Relaxed structures from a DFT study of an N vacancy near the interface of Si3N4 on GaN(1-100)

They can include metastable forms and reference structures, such as a clean host or a free molecule. Learned potentials proposed many of the starting structures, and made any amorphous part.

A periodic cell (Ga160H36N299Si100, net moment 1 μB), relaxed in HSE06:
595
Lattice="12.7344 10.3688 0 -12.7344 10.3688 0 -0.7444 -0.0573 24.4299" pbc="T T T"
Ga 7.783 12.964 0.449
Ga -1.795 2.438 0.525
N 4.546 4.457 0.533
Ga -8.053 12.773 0.455
Ga -1.79 12.81 0.535
Ga 4.69 12.854 0.479
Ga -4.95 12.964 0.453
N 4.559 14.87 0.542
N -11.312 9.572 0.631
N 1.522 9.638 0.608
Ga 1.465 2.492 0.653
N 1.29 4.516 0.681
N -5.043 4.612 0.702
N -1.859 9.691 0.698
N 10.826 9.689 0.684
Ga 1.464 12.923 0.668
N -1.921 14.83 0.747
N -5.065 14.986 0.685
N 1.289 14.965 0.703
N -1.913 4.457 0.765
Ga 1.367 7.694 0.759
N 4.679 9.7 0.798
Ga -8.174 7.748 0.939
Ga -1.858 7.716 0.915
Ga 4.522 7.761 0.907
N -7.993 9.685 0.855
Ga 1.272 18.035 0.932
Ga -1.917 18.097 0.926
Ga -5.002 7.716 0.964
Ga 7.696 7.719 0.951
N -4.951 9.655 0.979
N 7.75 9.658 0.964
Ga -0.146 10.339 1.498
Ga 12.529 10.32 1.515
N -3.396 12.32 1.542
N 9.334 12.319 1.539
N -0.198 1.901 1.551
Ga 2.932 5.127 1.573
Ga -9.703 10.324 1.637
N -9.639 12.281 1.596
N -0.187 12.298 1.561
N 3.099 12.329 1.611
N -6.48 12.357 1.577
N 6.25 12.363 1.588
Ga 2.95 15.51 1.589
Ga -3.452 5.141 1.743
Ga 6.09 5.138 1.684
Ga -0.273 5.155 1.671
Ga -3.36 10.379 1.731
Ga 3.035 10.369 1.677
Ga 9.337 10.382 1.729
Ga -3.473 15.511 1.732
Ga -0.305 15.51 1.694
Ga 6.113 15.509 1.694
N -6.616 7.073 1.841
N -0.246 7.119 1.784
N 2.917 7.072 1.757
N 6.077 7.077 1.816
Ga -6.504 10.419 1.792
Ga 6.189 10.42 1.751
N -0.34 17.467 1.847
N 2.917 17.455 1.76
N -3.424 7.081 1.865
N -3.475 17.449 1.873
Ga -0.214 2.542 3.423
Ga 3.02 2.554 3.441
N 2.966 4.506 3.437
N -0.19 9.723 3.407
Ga -3.395 12.926 3.442
Ga -0.212 12.91 3.438
Ga 9.338 12.927 3.441
N -0.214 20.083 3.42
N -0.239 4.497 3.496
N -9.757 9.697 3.476
N -3.371 9.717 3.549
N 2.985 9.702 3.49
N 9.348 9.716 3.545
Ga -6.554 12.941 3.452
Ga 3.023 12.94 3.459
Ga 6.183 12.94 3.46
N -6.612 14.882 3.504
N -3.437 14.867 3.541
N -0.248 14.863 3.515
N 2.969 14.892 3.453
N 6.129 14.883 3.515
N -3.429 4.498 3.55
Ga 2.933 7.732 3.559
Ga -6.597 7.755 3.623
Ga -3.407 7.754 3.637
Ga -0.226 7.759 3.57
Ga 6.114 7.755 3.606
Ga 9.3 7.753 3.643
N -6.563 9.717 3.587
N 6.154 9.72 3.558
Ga -0.266 18.127 3.62
Ga 2.939 18.104 3.577
N -1.798 1.929 4.386
N 1.395 1.93 4.363
Ga -1.816 5.145 4.45
Ga 1.37 5.14 4.399
Ga 4.529 5.156 4.426
Ga -11.363 10.346 4.377
Ga -8.18 10.35 4.44
Ga -1.759 10.345 4.412
Ga 1.38 10.349 4.385
Ga 10.956 10.348 4.417
Ga 4.556 10.353 4.448
N -8.143 12.301 4.407
N -4.974 12.305 4.409
N -1.798 12.296 4.391
N 1.4 12.305 4.375
N 4.593 12.305 4.418
N 7.762 12.303 4.412
Ga 1.365 15.511 4.408
Ga 4.538 15.527 4.436
Ga -5.014 5.156 4.465
N -8.205 7.112 4.496
N -5.009 7.108 4.523
N -1.807 7.103 4.507
N 1.356 7.097 4.479
N 4.519 7.108 4.493
N 7.698 7.108 4.52
Ga -4.964 10.356 4.468
Ga 7.751 10.354 4.456
Ga -5.024 15.525 4.459
Ga -1.832 15.511 4.459
N -1.844 17.467 4.53
N 1.347 17.47 4.48
Ga 1.385 2.558 6.229
N -11.361 9.703 6.226
N 1.378 9.703 6.231
Ga 1.386 12.929 6.24
Ga -1.799 2.555 6.252
N -5.009 4.516 6.294
N -1.819 4.506 6.288
N 1.381 4.511 6.25
N 4.551 4.522 6.268
Ga -1.815 7.738 6.325
Ga 1.364 7.741 6.297
Ga 7.714 7.75 6.337
Ga -8.191 7.754 6.32
Ga -5.005 7.75 6.338
Ga 4.539 7.752 6.316
N -8.188 9.711 6.269
N -4.978 9.706 6.282
N -1.776 9.699 6.255
N 4.548 9.71 6.273
N 7.747 9.706 6.275
N 10.949 9.699 6.258
Ga -8.162 12.94 6.258
Ga -4.984 12.936 6.267
Ga -1.799 12.922 6.257
Ga 4.574 12.942 6.267
Ga 7.751 12.936 6.269
N -5.014 14.884 6.289
N -1.826 14.873 6.295
N 1.379 14.883 6.258
N 4.553 14.894 6.277
Ga -1.833 18.109 6.341
Ga 1.361 18.111 6.303
N -0.198 1.919 7.183
Ga -3.416 5.142 7.221
Ga -0.213 5.135 7.192
Ga 2.964 5.154 7.201
Ga 6.135 5.16 7.221
N -6.602 7.116 7.242
N -3.416 7.097 7.237
N -0.221 7.091 7.217
N 2.949 7.109 7.222
N 6.124 7.115 7.245
Ga -12.931 10.333 7.184
Ga -9.785 10.348 7.174
Ga -3.375 10.336 7.168
Ga -0.192 10.332 7.188
Ga 2.952 10.348 7.178
Ga 9.35 10.338 7.167
Ga -6.582 10.355 7.163
Ga 6.15 10.356 7.167
N -9.761 12.303 7.181
N -6.577 12.311 7.206
N -3.388 12.292 7.193
N -0.198 12.288 7.189
N 2.975 12.304 7.189
N 6.159 12.311 7.212
N 9.347 12.293 7.192
Ga -3.425 15.51 7.224
Ga -0.218 15.504 7.196
Ga 2.964 15.524 7.206
Ga 6.141 15.53 7.224
N -3.433 17.465 7.243
N -0.229 17.461 7.218
N 2.95 17.479 7.22
Ga -0.191 2.534 9.045
Ga -3.387 2.552 9.047
N -0.208 4.486 9.03
N 2.984 4.532 9.05
Ga -0.24 7.724 9.041
Ga -9.782 7.755 9.045
Ga 2.952 7.754 9.046
N -9.774 9.712 9.007
N -6.58 9.725 8.974
N -3.386 9.68 8.98
N -0.18 9.681 9.025
N 2.961 9.712 9.011
N 6.152 9.725 8.978
N 9.343 9.681 8.979
Ga -3.388 12.92 9.049
Ga -9.752 12.951 9.029
Ga 2.982 12.952 9.036
N -0.211 14.855 9.034
Ga -0.244 18.093 9.043
N -0.183 20.05 9.022
N -3.437 4.501 9.062
Ga -3.441 7.724 9.072
Ga -6.598 7.769 9.074
Ga 6.13 7.768 9.077
Ga -0.191 12.903 9.051
Ga -6.57 12.96 9.064
Ga 6.164 12.961 9.068
N -6.59 14.904 9.061
N -3.442 14.869 9.064
N 2.983 14.901 9.053
N 6.147 14.905 9.063
Ga -3.452 18.094 9.076
Ga -1.821 5.094 9.948
N -1.839 7.047 9.941
N 1.352 7.093 9.95
Ga -4.975 10.35 9.869
Ga -1.797 10.288 9.909
Ga 10.934 10.288 9.907
Ga -8.166 10.401 9.867
Ga 4.567 10.4 9.873
Ga 7.757 10.35 9.873
N -1.846 17.416 9.939
N 1.351 17.462 9.945
N -1.785 1.876 9.967
N 1.419 1.908 9.989
Ga 1.379 5.132 9.96
Ga -5.021 5.155 10.042
Ga 4.575 5.175 10.014
N -8.199 7.128 9.98
N -5.035 7.107 10.034
N 4.532 7.128 9.987
N 7.693 7.106 10.04
Ga -11.337 10.321 9.988
Ga 1.398 10.321 9.993
N -1.786 12.244 9.971
N -4.972 12.314 9.995
N 1.419 12.277 9.995
N 7.764 12.314 9.996
N -8.18 12.36 10.004
N 4.555 12.36 10.01
Ga -5.026 15.522 10.044
Ga -1.825 15.462 9.951
Ga 1.377 15.5 9.963
Ga 4.577 15.544 10.014
N -4.972 9.684 11.636
N 7.76 9.684 11.64
N -8.117 9.779 11.639
N 4.615 9.778 11.645
N -1.786 9.585 11.689
N 10.946 9.586 11.689
Ga -1.759 2.458 11.825
Ga 1.461 2.524 11.833
N -1.83 4.401 11.754
N 1.408 4.468 11.784
Ga -1.896 7.642 11.766
Ga 1.299 7.733 11.756
Ga -8.246 7.823 11.781
Ga 4.484 7.822 11.789
Ga -1.759 12.825 11.83
Ga 1.46 12.892 11.839
N -1.835 14.767 11.756
N 1.406 14.836 11.787
Ga -1.904 18.011 11.763
Ga 1.296 18.103 11.751
N -5.073 4.548 11.906
N 4.609 4.617 11.883
Ga -5.077 7.762 11.893
Ga 7.651 7.761 11.898
N -11.3 9.692 11.852
N 1.435 9.691 11.856
Ga -8.166 13.039 11.869
Ga -4.935 12.962 11.859
Ga 4.567 13.04 11.874
Ga 7.799 12.964 11.858
N -5.077 14.915 11.909
N 4.611 14.987 11.882
Ga -6.505 10.413 12.542
Ga 6.226 10.413 12.545
N -0.296 6.963 12.645
Ga -3.373 10.144 12.621
Ga 9.36 10.145 12.623
N -6.56 12.334 12.645
N 6.176 12.335 12.647
N -0.303 17.329 12.631
N -0.095 1.854 12.749
Ga -0.233 4.963 12.708
N 2.854 7.1 12.714
Ga -12.962 10.247 12.744
Ga -0.228 10.244 12.748
Ga -0.236 15.327 12.711
N 2.856 17.47 12.701
Ga -3.4 4.959 12.79
Ga 2.944 5.165 12.765
N -3.46 6.941 12.766
Ga -9.595 10.332 12.761
Ga 3.138 10.333 12.769
N -3.351 12.103 12.793
N 9.384 12.107 12.789
N -0.094 12.218 12.755
Ga -3.404 15.325 12.792
Ga 2.945 15.535 12.762
N -3.467 17.308 12.77
N -6.73 7.372 12.931
N 6 7.369 12.939
Ga -6.612 5.302 13.041
Ga 6.119 5.3 13.046
N -9.697 12.296 12.976
N 3.035 12.298 12.984
H -6.569 12.51 13.649
H 6.169 12.512 13.652
N -8.887 9.163 14.134
N 3.845 9.164 14.141
H -0.768 9.871 14.138
H -0.76 20.244 14.138
Si -10.06 7.98 14.226
Si 2.671 7.982 14.239
N -3.77 9.196 14.205
N 8.966 9.196 14.209
Si -0.292 7.424 14.313
Si -7.274 8.553 14.349
Si -0.297 17.785 14.297
N -3.424 3.886 14.375
N -0.298 4.05 14.353
N 3.171 4.344 14.416
Si -3.453 7.541 14.443
Si 5.456 8.551 14.356
N -6.358 9.97 14.369
N 6.374 9.966 14.371
N -3.441 14.247 14.375
N -0.316 14.408 14.352
N 3.174 14.72 14.415
Si -3.458 17.908 14.447
Si -3.149 2.195 14.508
Si -0.101 2.387 14.454
Si -3.151 12.558 14.514
Si -0.103 12.749 14.462
N 1.06 8.455 14.63
Si -9.819 13.029 14.646
N 1.06 18.809 14.613
Si 2.912 13.038 14.653
N -1.851 7.51 14.967
N -6.721 15.37 15
N 6.022 15.371 14.99
N -1.853 17.87 14.962
N -1.563 1.78 15.117
N -1.565 12.143 15.124
Si -4.852 10.039 15.187
Si 7.88 10.042 15.185
N 1.406 2.133 15.386
N 0.288 6.3 15.45
N 1.404 12.519 15.402
N 0.289 16.647 15.414
H -1.556 0.859 15.536
Si 4.472 4.424 15.532
N -4.308 6.321 15.489
Si 4.48 14.799 15.526
N -4.318 16.687 15.5
H -1.561 11.225 15.55
N -4.142 11.592 15.635
N 8.587 11.599 15.624
N 2.876 7.16 15.705
N -7.154 7.579 15.749
N 2.881 17.517 15.687
N 5.572 7.578 15.761
N -8.463 13.025 15.811
N 4.27 13.034 15.811
Si -3.548 4.687 15.86
Si -0.358 4.829 15.852
Si -3.562 15.046 15.86
Si -0.369 15.19 15.851
H -1.794 17.638 15.946
Si -5.971 6.31 16.03
Si 6.753 6.307 16.041
H -1.794 7.284 15.952
Si 1.276 7.463 16.117
Si 1.277 17.803 16.089
N -1.953 4.867 16.521
N -5.036 9.044 16.549
N 7.69 9.049 16.546
H -5.403 13.866 16.467
H 7.329 13.904 16.486
N -1.965 15.217 16.516
Si -8.533 7.122 16.688
Si 4.196 7.117 16.703
H -6.009 8.79 16.682
H 6.716 8.796 16.675
N -4.469 3.562 16.888
N -10.518 10.446 16.891
N 2.227 10.491 16.928
N -4.478 13.915 16.89
N 4.25 5.372 16.993
N 4.273 15.751 16.986
Si 1.612 1.718 17.119
H 1.586 4.83 17.113
H 1.566 15.246 17.123
N 0.644 4.471 17.224
Si 1.619 12.138 17.15
N 0.629 14.876 17.238
Si -4.072 12.239 17.307
Si 8.654 12.25 17.291
Si -8.316 12.598 17.472
Si 4.419 12.63 17.476
N 0.815 8.033 17.606
H -2.822 9.785 17.597
H 9.897 9.772 17.599
N 0.785 18.362 17.567
N -6.114 6.265 17.89
N 6.582 6.266 17.909
Si -11.709 9.693 17.851
Si 1.057 9.731 17.903
N -0.704 20.282 17.931
Si -4.2 9.466 17.953
Si 8.517 9.471 17.955
N -0.671 9.95 17.995
N -7.956 10.961 18.029
N 4.786 10.991 18.025
Si -1.852 5.342 18.136
N -8.882 8.105 18.074
N 3.842 8.101 18.093
Si -9.315 9.836 18.099
Si 3.449 9.857 18.108
N -9.896 12.843 18.132
N 2.845 12.914 18.146
Si -1.885 15.699 18.127
N 0.223 1.95 18.24
N 5.623 13.676 18.237
N -2.634 2.1 18.274
Si 5.349 5.092 18.262
N -4.998 11.033 18.312
N 7.734 11.045 18.3
N 0.246 12.379 18.285
N -2.629 12.462 18.308
N -7.149 13.662 18.267
Si 5.381 15.474 18.25
N -1.852 17.392 18.311
N -1.782 7.033 18.351
Si -0.62 8.223 18.531
Si -0.665 18.558 18.464
Si -1.252 1.01 18.697
Si 0.352 3.639 18.689
Si 0.366 14.082 18.734
Si -1.207 11.422 18.751
H 2.358 16.561 18.848
H 2.289 6.218 18.936
N -3.38 5.137 18.985
N -4.257 8.07 18.959
N 8.439 8.073 18.961
Si -6.531 10.648 19.031
Si 6.207 10.675 19.03
N -3.413 15.485 18.974
N -1.152 4.192 19.229
N -10.664 9.826 19.231
N -1.169 14.586 19.245
Si -5.863 7.508 19.276
Si 6.832 7.533 19.276
N 2.138 9.851 19.27
Si -2.767 3.509 19.404
Si -3.175 6.844 19.403
Si 3.407 7.023 19.433
N -6.68 9.007 19.414
N 6.026 9.037 19.402
Si -2.779 13.877 19.422
Si -3.225 17.197 19.384
Si 3.432 17.378 19.405
N 4.726 5.857 19.713
N 4.787 16.248 19.708
Si 2.748 2.801 19.851
N 1.549 4.057 19.886
H -5.219 4.365 19.895
Si -6.976 13.155 19.939
Si 5.791 13.166 19.907
Si 2.751 13.295 19.862
N 1.563 14.581 19.917
H -5.243 14.708 19.892
N -0.083 8.413 20.134
N -0.159 18.707 20.072
H -7.371 8.928 20.154
H 5.359 8.974 20.166
N 11.016 10.776 20.342
N -1.592 10.852 20.429
Si -11.267 8.906 20.518
N -6.755 11.551 20.512
N 6.008 11.575 20.509
N -8.47 13.659 20.539
N 4.308 13.672 20.498
Si 1.554 8.924 20.555
N -5.787 14.203 20.594
N 6.964 14.223 20.587
N -9.911 7.833 20.804
N -3.278 2.82 20.924
H -0.636 3.289 20.943
N 2.836 7.829 20.884
N -3.291 13.193 20.945
N -2.715 6.893 21.014
N -5.818 7.228 21.005
N 6.815 7.26 21.003
N -10.592 12.088 21.007
N 2.072 12.231 20.99
H -0.69 13.779 20.966
N -2.828 17.247 21.013
Si 4.697 4.838 21.117
Si 4.781 15.197 21.114
H -2.008 6.181 21.209
H -2.122 16.544 21.243
Si -0.892 19.831 21.164
H -5.68 6.271 21.292
H 6.952 6.305 21.294
Si -0.737 9.549 21.253
H 2.657 11.469 21.286
Si 1.665 4.801 21.423
H -9.894 11.488 21.424
Si -2.128 1.668 21.533
N -0.618 2.442 21.497
Si 1.745 15.39 21.467
Si -2.099 12.101 21.587
N -0.657 12.979 21.587
N -12.073 9.728 21.821
N 3.242 5.303 21.885
N 0.874 9.757 21.888
Si -4.722 13.604 21.878
Si 8.03 13.603 21.873
N 3.351 15.626 21.877
Si 0.953 2.196 22.143
N 0.937 6.176 22.156
Si 0.94 12.746 22.164
Si -6.846 11.374 22.304
Si 5.876 11.42 22.308
Si 2.441 7.053 22.408
Si -2.885 7.829 22.392
Si -5.754 8.266 22.444
Si 6.843 8.307 22.443
N 1.162 16.794 22.368
Si -3.04 18.197 22.383
H -1.255 3.745 22.467
H -1.173 14.323 22.484
Si 2.64 17.815 22.496
N -1.822 19.407 22.513
N -4.166 9.023 22.65
N -1.692 9.071 22.562
N 1.237 3.775 22.683
N 8.443 9.05 22.653
N -6.966 9.586 22.677
N 5.634 9.644 22.656
N 1.212 14.338 22.667
N -7.22 15.241 22.671
N 5.575 15.228 22.688
N -4.296 4.603 22.856
N -1.337 4.68 22.87
N -5.626 12.479 22.909
N 7.138 12.478 22.905
N -4.318 14.983 22.852
N -1.296 15.267 22.875
N -10.04 9.174 23.097
N -2.59 11.696 23.213
N 10.129 11.68 23.182
N -8.304 11.611 23.303
N 4.464 11.762 23.326
Si 0.269 5.057 23.385
Si -11.532 10.018 23.394
Si -2.862 10.022 23.397
Si 9.797 10.019 23.38
Si 1.449 10.16 23.424
Si 0.321 15.607 23.437
Si 4.075 15.676 23.437
Si -5.742 5.334 23.525
Si 4.04 5.303 23.467
Si -8.542 9.909 23.533
Si 4.004 10.1 23.496
Si -5.78 15.715 23.508
Si -2.794 5.127 23.582
N -5.812 7.032 23.648
N 6.817 7.045 23.632
N -11.74 11.681 23.577
N 0.987 11.808 23.562
Si -2.81 15.539 23.582
N -2.776 6.795 23.717
N -8.974 6.939 23.685
N 3.615 6.924 23.674
N -2.924 17.197 23.735
H 0.053 6.656 24.036
H -0.02 17.184 24.094
H -5.761 9.852 24.425
H 6.951 9.858 24.41
